Computed values

amorphous Ga2O3, O atom (bonded to 3 Ga; 3.46 Å from the defect) at an O vacancy (charge 0; the missing O was bonded to 4 Ga; nearest metals Ga at 1.5 Å, Ga at 1.8 Å, Ga at 2.3 Å, Ga at 2.3 Å and Ga at 3.4 Å); LAK on r²SCAN geometries (remark: such values missed their lab check; a learned potential made the glass); electric quadrupole coupling constant C_Q of the O-17 nucleus 5.13 MHz
wet-chemical oxidation of the Ge-Ge bond in a GeF3-GeH3 cluster representing germanium by aqueous HO2⁻, with 3 extra water molecules treated explicitly, 1 mol L⁻¹ etchant, oxidation via a multistep mechanism; ωB97M-V/SMD//B3LYP-D4 (remark: this method missed its lab check; the vibrations don't confirm a saddle); electronic energy of the fifth transition state relative to the separated reactants (Ge-O forms and Ge-O breaks) -36.2 kJ/mol